DFT results

| Crystal | System | Method | Remark | Result |
|---|---|---|---|---|
| amorphous indium zinc oxide with an atomic In:Zn ratio of 1:2 | Zn atom (bonded to 4 O; 2.99 Å from the defect) at interstitial H (charge +1; as a hydroxyl; nearest metals Zn at 2.4 Å, Zn at 2.5 Å, Zn at 2.5 Å, In at 2.6 Å and Zn at 2.6 Å) | LAK on r2SCAN geometries | such values missed their lab check; a learned potential made the glass; the sign means little, as η is near 1 | C_Q(⁶⁷Zn) -14.6 MHz |
| amorphous In-Zn oxide (In:Zn = 2:1) | Zn atom (bonded to 4 O; 3.39 Å from the defect) at an O vacancy holding two H (charge +2; as one H on metal and a hydroxyl; the missing O was bonded to 4 In; nearest metals In at 1.9 Å, In at 2.0 Å, In at 2.4 Å, In at 2.6 Å and In at 3.3 Å) | r²SCAN | such values missed their lab check; a learned potential made the glass; includes a lasting rearrangement of the glass | C_Q(⁶⁷Zn) 14.6 MHz; quadrupolar asymmetry parameter ηQ 0.78 |